Calculated properties

non-crystalline InGaZnO4 formed by cooling at 3 kelvin per picosecond, O atom (bonded to 2 In, 1 Ga and 1 Zn; 3.16 Å from the defect) at interstitial H (charge -1; as H on metal; nearest metals In at 1.9 Å, Zn at 1.9 Å, Zn at 2.5 Å, In at 3.2 Å and In at 3.3 Å)
functional: LAK on r2SCAN geometries
remark: such values missed their lab check; a learned potential made the glass; usually not the lowest form at this charge; includes a lasting rearrangement of the glass
¹⁷O quadrupolar coupling constant C_Q: 1.79 MHz

reaction Ru(C2H5)(Cp)* → Ru(Cp)* + C2H5* on Ru(0001)
functional: harmonic transition-state theory on RPBE//rev-vdW-DF2
remark: no saddle, as the path falls straight to the products
log10 of the forward rate constant in s⁻¹ at 200 °C: 10.3
log10 of the forward rate constant in s⁻¹ at 300 °C: 10.7
log10 of the forward rate constant in s⁻¹ at 400 °C: 11.0
log10 of the reverse rate coefficient in s⁻¹ per surface site at 300 °C, for unit coverages of the reacting species: 3.8

adsorbed GeCl4 on alpha-quartz SiO2(0001), 9.7 geminal SiOH/nm², molecular adsorption, coverage 0.70 nm⁻²
functional: r2SCAN+rVV10
remark: this method missed its lab check
ΔE_ads (negative means binding): -0.41 eV

amorphous Si3N4 with 4.3 NH2 and 4.3 NH per nm², reaction N-H* + MoO2Cl2 → N-MoO2Cl* + HCl at a full inhibitor layer of 1,2-ethanedithiol (bound by ethanedithiol + NH2* → C2H5S2* + NH3; 3.4 per nm²), less one molecule per cell,, 1.16 nm² cell
functional: rev-vdW-DF2//r2SCAN+rVV10
remark: not checked against measurements; an unconfirmed saddle; its edge-sharing tetrahedra may be unusually reactive; one patch of a glass that a learned potential made; the reference layer relaxed to a lower form; the slab has a lower form
E_TS relative to the separated reactants: 0.30 eV
activation barrier relative to the adsorbed state: 0.98 eV

chlorinated monoclinic HfO2(-111), with 9.2 Cl per nm², reaction Hf(acac)2* + 2 Cl* → Hf vacancy + HfCl2(acac)2(g) at a top Hf atom (originally bonded to 4 O and 3 Cl), 1.31 nm² cell
functional: r2SCAN+rVV10
remark: not checked against measurements; includes the strain of a crowded layer; may include a rearrangement of the surface
ΔE_des of the etch product: 1.98 eV

sapphire (aluminium oxide), Ir_i center, net magnetization 0 μB (q = +1), 1 μB (q = 0)
functional: r2SCAN meta-GGA
remark: one charge is never the lowest (negative U); such values missed their lab check
structural relaxation energy of the q = +1 state from the atomic positions of the q = 0 state: 2.01 eV
Huang–Rhys factor on the q = +1 potential energy surface, starting from the q = 0 structure: 61
ħΩ (charge +1, +1/0 configuration coordinate): 28 meV
structural relaxation energy of the q = 0 state from the atomic positions of the q = +1 state: 2.04 eV
Huang–Rhys factor on the q = 0 potential energy surface, starting from the q = +1 structure: 70
ħΩ (charge 0, +1/0 configuration coordinate): 25 meV

Cl-terminated Si(100)-(2×1) (initially one Cl per dimer atom) with 6.8 Cl atoms per nm² replaced by F, recoil ejection of SiF from the surface, COM kick to SiF along the outward normal, E_recoil = 8.553 eV, 3 Si-Si bonds to slab, group's Si at depth 1.51 Å from topmost atom, A_cell = 1.18 nm², T = 0 K, one run
functional: r2SCAN molecular dynamics
Δz(SiF, t = 101.88 fs): 3.56 Å
Δz(SiF, t = 124.66 fs): 4.04 Å

single molybdenum adatom on the (310) surface of body-centered cubic molybdenum, ideal bulk-truncated surface
functional: DFT (PBEsol)
remark: not checked against measurements
E^f with respect to bulk: 0.38 eV

hydroxylated m-ZrO2(-111) with 4.5 bridging OH/nm², reaction O-H* + Ru(tmm)(CO)3 → O-Ru(CO)3(tmm·H)* (Ru(tmm)(CO)3 = tricarbonyl(trimethylenemethane)ruthenium), 10 Pa gas pressure, 1.33 nm² cell
functional: transition-state theory on rev-vdW-DF2//r2SCAN+rVV10
remark: this method missed its lab check on sticking probabilities; a lower path may exist; the product can fall back, so it assumes a further step that takes 1 s; with estimated vibrations
log10 of the net rate per site in s⁻¹ at 150 °C, ignoring competing reactions: -9.4
log10 of the net rate per site in s⁻¹ at 250 °C, ignoring competing reactions: -10.2
log10 of the net rate per site in s⁻¹ at 350 °C, ignoring competing reactions: -10.7
log10 of the net rate per site in s⁻¹ at 450 °C, ignoring competing reactions: -11.1